{"compound": "hexagonal GaAs", "space_group": "P63/mmc", "method": "CHGNet 0.3.0 (machine-learned potential)", "elastic Debye temperature [K]": 123.4, "experimental value": "GaAs (F-43m): Debye temperature 362 K (273.2 K, calorimetric)"}
{"compound": "YAlN2", "space_group": "R-3m", "method": "AM05", "elastic Debye temperature [K]": 666.4}
{"compound": "trigonal AlYO3", "space_group": "P3m1", "method": "DFT-PBE", "elastic Debye temperature [K]": 445.4}
{"compound": "ZrNbCN", "space_group": "P4/mmm", "method": "DFT-r2SCAN", "elastic Debye temperature [K]": 709.9}
{"compound": "orthorhombic Ni5Si3", "space_group": "Cmmm", "method": "DFT-PBE", "elastic Debye temperature [K]": 483.1}
{"compound": "tetragonal Sc2GaN3", "space_group": "I4/mmm", "method": "DFT-r2SCAN", "elastic Debye temperature [K]": 794.2}
{"compound": "monoclinic Ga6P2AsSb3", "space_group": "Pm", "method": "PET-MAD-S 1.6 (machine-learned potential)", "elastic Debye temperature [K]": 301.8}
{"compound": "monoclinic Na2CoFeF6", "space_group": "C2/m", "method": "DFT-PBE", "elastic Debye temperature [K]": 351.4}